First-principles data

Crystal & Symmetry & Case & Functional & Lowest optical phonon at the zone centre (negative if imaginary) [cm⁻¹] \\
\hline
TaW2SiGe5 & Cm & - & PET-MAD-S 1.6 (machine-learned potential) & 135.4 \\
wurtzite gallium nitride & No. 186 & (11$\bar{2}$0)-plane biaxial strain: -1.5% & DFT (PBE) & 134.2 \\
GeSi$_{3}$ & No. 10 & uniaxially strained by +1% along [100], zero transverse strain & Tersoff (force field) & 132.3 \\
Li$_{2}$AuSn & No. 216 & at the lattice parameters of Li$_{2}$AuGe & PET-MAD-S 1.6 (machine-learned potential) & 160.3 \\